First-principles data

r2SCAN+rVV10 gives ZnInGaS4 (P21/m) (gap: G0W0, wavelength: 589, thickness: 500) a theoretical Kane energy of the transition across the least direct gap of 2.92 eV. r²SCAN gives ilmenite AgSbO3 (R-3) (gap: G0W0, wavelength: 589, thickness: 500) a theoretical Kane energy of the transition across the least direct gap of 0.20 eV. r²SCAN gives BaCs$_{2}$Se$_{5}$Ti (P2$_{1}$) (gap: HSE06, wavelength: 589, thickness: 500) a theoretical Kane energy of the transition across the least direct gap of 0.00 eV. r²SCAN gives CdHfLi$_{2}$MgO$_{5}$ (C2) (gap: HSE06, wavelength: 589, thickness: 500) a theoretical Kane energy of the transition across the least direct gap of 0.50 eV. r²SCAN gives monoclinic NbO$_{4}$Y (gap: HSE06, wavelength: 589, thickness: 500) a theoretical Kane energy of the transition across the least direct gap of 0.63 eV. r²SCAN gives BrHfI$_{2}$ (C2/m) (gap: HSE06, wavelength: 589, thickness: 500) a theoretical Kane energy of the transition across the least direct gap of 0.02 eV. r2SCAN+U predicts that BiFeO$_{6}$Sr$_{2}$ (P2$_{1}$/c) (gap: HSE06, wavelength: 589, thickness: 500) has a theoretical Kane energy of the transition across the least direct gap of 0.00 eV. r²SCAN gives Ba2GeTe2Se2 (P21/m) (gap: G0W0, wavelength: 480, thickness: 500) a theoretical Kane energy of the transition across the least direct gap of 0.39 eV. r2SCAN+rVV10 predicts that BaF$_{5}$Tl (P2$_{1}$2$_{1}$2$_{1}$) (gap: HSE06, wavelength: 589, thickness: 500) has a theoretical Kane energy of the transition across the least direct gap of 0.47 eV. r²SCAN predicts that CaCd$_{3}$Na$_{4}$O$_{10}$Zr$_{2}$ (P$\bar{1}$) (gap: HSE06, wavelength: 589, thickness: 500) has a theoretical Kane energy of the transition across the least direct gap of 0.00 eV.